According to HSE06 on r2SCAN geometries, a Ga atom (bonded to 4 O; 3.67 Å from the defect) at an O vacancy holding one H (charge -1; as H on metal; the missing O was bonded to 1 In, 1 Ga and 1 Zn; nearest metals In at 2.2 Å, In at 2.6 Å, Ga at 3.3 Å, Zn at 3.6 Å and Ga at 3.8 Å) in a-In–Ga–Zn–O with cation ratio In:Ga:Zn = 2:1:1 (remark: such values missed their lab check; a learned potential made the glass; it may ionize in a larger cell; metals trap two of the electrons, and in HSE06 such forms are almost never as stable as charge +1; includes a lasting rearrangement of the glass) has a gallium-71 quadrupolar coupling C_Q of 19.5 MHz. According to transition-state theory on rev-vdW-DF2//r2SCAN+rVV10, the reaction C6H4N3* + H2O → benzotriazole + OH* at a full inhibitor layer of benzotriazole (bound by benzotriazole → C6H4N3* + ½ H2; 4.7 per nm²) on clean Cu(111) surface (1.48 nm² cell, gas at 10 Pa) (remark: r2SCAN+rVV10 missed its lab check on layers' densities and losses; other bonds change too) has an Arrhenius activation energy for desorption of the gaseous product at 250 °C of 0.99 eV and a log10(k_des/s⁻¹) of the gaseous product at 250 °C of 9.3. According to r2SCAN-D4//ωB97X-D3(BJ), the gas-phase oxidative addition of SiH₂Cl₂ to Ru(CH₂CHCHCH₂)(CO)₂ to form Ru(CH₂CHCHCH₂)(SiH₂Cl)Cl(CO)₂ (remark: the same calculation in ωB97M-V missed its lab check on transition metals' reaction enthalpies) has an enthalpy of reaction at 298 K of -42.3 kJ/mol. At the transition-state theory with Eckart tunneling on ωB97M-V//ωB97X-D3(BJ) level, the gas-phase reaction between SiH₂Cl₂ and NH₂ yielding SiHCl₂ and NH₃ by abstraction shows a log10 of the per-collision reaction probability at 100 °C in the high-pressure limit of -5.6, a log10 of the per-collision reaction probability at 200 °C in the high-pressure limit of -5.2, a log10 of the per-collision reaction probability at 300 °C in the high-pressure limit of -4.9 and a log10 of the per-collision reaction probability at 400 °C in the high-pressure limit of -4.7. According to r2SCAN, a Zn atom (bonded to 4 O; 2.75 Å from the defect) at an O vacancy holding one H (charge -1; as H on metal; the missing O was bonded to 1 Ga and 2 Zn; nearest metals Ga at 1.8 Å, Zn at 2.3 Å, Zn at 2.7 Å, In at 3.1 Å and Ga at 3.8 Å) in low-density a-InGaZnO₄ (ρ = 4.75 g/cm³) (remark: such values missed their lab check; a learned potential made the glass; metals trap two of the electrons, and in HSE06 such forms are almost never as stable as charge +1) has a zinc-67 quadrupolar coupling C_Q of 26.1 MHz and an EFG asymmetry parameter η of 0.63. At the r2SCAN+rVV10 level, the reaction Si-O + H2O → Si-OH + H-O of one molecule with one Si-O bond in vitreous Zn₂SiO₄ (at one 1.6 Å bond picked for a low transition state, with the attacked Si bonded to 4 O, and the leaving O to 1 Si and 1 Zn at an angle of 109° to the bond) (remark: this method missed its lab check on reaction energies; a learned potential made the glass; other bonds change too; the search is unsure in glasses with a metal) shows a ΔG_r (T = 25 °C, p_i = 1 bar for every gas) of -0.24 eV, a ΔG_r (T = 400 °C, p_i = 1 bar for every gas) of 0.39 eV and a ΔG_r (T = 900 °C, p_i = 1 bar for every gas) of 1.18 eV. According to PBEsol ΔSCF on r2SCAN+rVV10 geometries, a surface O atom (bonded to H and 3 Mg, and to Al of the adsorbate; donating 2 H bonds to O; 0.3 Å above the adsorbate-free surface's top heavy atom) beside intact adsorbed AlMe2Cl on hydroxylated MgO(111) substrate with 13.1 × 10¹⁴ bridging OH groups/cm² (coverage 1.09 per nm²) (remark: its lab check passed, but had no case like this) has an O 1s BE (vs. E_vac of the adsorbate-free surface, one-point calibration to experiment) of 534.96 eV and a ΔBE(O 1s) vs. the substrate peak of 2.60 eV. At the RPBE//r2SCAN+rVV10 level, the etch step (*Ge)3GeH + CF2(g) → (*Ge)2GeH-CF2-*Ge (CF2 inserting into the Ge-Ge back bond) on Ge(111) surface with each topmost Ge atom bonded to one H atom (1.25 nm² cell) (remark: not checked against measurements) shows an energy of adsorption before reaction (negative = favourable) of 0.11 eV and a ΔE_rxn from isolated reactants to product of -0.07 eV.